- Pt7Ag5 in C2/m: HSE06 D(E) averaged from about 0.4 eV below to about 0.4 eV above E<sub>F</sub> 0.428 states/eV per atom
- tetragonal Ga1 Pd1 Rh1 Ti1 in I-4m2, neutral Ti-on-Ga antisite (TiGa), periodic cell with 32 atoms: HSE06 (remark: doubtful: the average over energy may be far from the value at the Fermi level itself, and can even change the other way) D(E) averaged from about 0.4 eV below to about 0.4 eV above E<sub>F</sub> 0.308 states/eV per atom
- tetragonal Al3 Ni1 Pt1 Rh1 in P4mm, substitutional Cd impurity at the Al site (CdAl) (next to 6 Al, 4 Pt and 4 Rh), 1 in every 12 substituted: LDA D(E) averaged from about 0.4 eV below to about 0.4 eV above E<sub>F</sub> 0.378 states/eV per atom
- hexagonal Ag6 Ca1 Ga4 in P-6m2, substitutional Pb impurity at the Ag site (PbAg) (10-fold site), 1 in every 18 substituted: r²SCAN D(E) averaged from about 0.4 eV below to about 0.4 eV above E<sub>F</sub> 0.318 states/eV per atom
- tetragonal Mo5 Nb2 Ti1 in I4/mmm: r²SCAN D(E) averaged from about 0.4 eV below to about 0.4 eV above E<sub>F</sub> 0.767 states/eV per atom
- orthorhombic Ni5 P1 Pt6 in Immm: AM05 D(E) averaged from about 0.4 eV below to about 0.4 eV above E<sub>F</sub> 1.359 states/eV per atom, spin polarization around the Fermi energy -39.44 %, max. atomic spin moment m<sub>s</sub> 0.678 μB
- L12 Pt3In in Pm-3m, Nb substituting for In, 1 in 8: r²SCAN D(E) averaged from about 0.4 eV below to about 0.4 eV above E<sub>F</sub> 0.585 states/eV per atom
- TaWS4 in R3m: GAM D(E) averaged from about 0.4 eV below to about 0.4 eV above E<sub>F</sub> 0.342 states/eV per atom
- W6SeS3 in Amm2: GFN1-xTB (tight binding) D(E) averaged from about 0.4 eV below to about 0.4 eV above E<sub>F</sub> 0.695 states/eV per atom
- orthorhombic Nb1 Sb1 Zr1 in Fmmm: r²SCAN D(E) averaged from about 0.4 eV below to about 0.4 eV above E<sub>F</sub> 0.505 states/eV per atom, Voigt–Reuss–Hill shear modulus 43.23 GPa, E<sub>VRH</sub> 117.1 GPa, ν<sub>VRH</sub> 0.354, longitudinal sound velocity v<sub>l</sub> (polycrystalline) 4.895 km s⁻¹, shear sound speed (polycrystalline) 2.327 km s⁻¹
- tetragonal Co1 Ir2 Mo1 in I4/mmm: r2SCAN+rVV10 D(E) averaged from about 0.4 eV below to about 0.4 eV above E<sub>F</sub> 0.632 states/eV per atom, spin polarization around the Fermi energy -14.17 %, max. atomic spin moment m<sub>s</sub> 1.787 μB
- cubic In7 Te1 in Fm-3m, neutral N interstitial defect (N<sub>i</sub>), periodic cell with 32 atoms: r2SCAN+SOC D(E) averaged from about 0.4 eV below to about 0.4 eV above E<sub>F</sub> 0.434 states/eV per atom
- Pd2NiF8 in C2/m: LDA+SOC (remark: not the ground state) D(E) averaged from about 0.4 eV below to about 0.4 eV above E<sub>F</sub> 0.533 states/eV per atom, max. atomic spin moment m<sub>s</sub> 1.520 μB, largest orbital moment magnitude on any atom 0.139 μB
- tetragonal Mn1 Nb8 in I4/mmm, neutral Nb vacancy (VNb) (14-fold site), periodic cell with 27 atoms: PBEsol (remark: doubtful) D(E) averaged from about 0.4 eV below to about 0.4 eV above E<sub>F</sub> 1.159 states/eV per atom
- Rh3Bi2Se2 in C2/m: r2SCAN+SOC D(E) averaged from about 0.4 eV below to about 0.4 eV above E<sub>F</sub> 0.514 states/eV per atom
- NbVCu2Ge4 in P4mm, Ta substituting for V, 1 in 4: vdW-DF3-opt1 D(E) averaged from about 0.4 eV below to about 0.4 eV above E<sub>F</sub> 0.323 states/eV per atom